crystal  symmetry  system  method  remark  result
Ca2N2S  C2/c  -  PBEsol+D3(BJ)  -  E$_{form}$ -1.36 eV atom⁻¹
AgHS  Aem2  -0.75% biaxial strain in the (100) plane  rVV10  without LO-TO splitting  top zone-centre optical mode 2392 cm^-1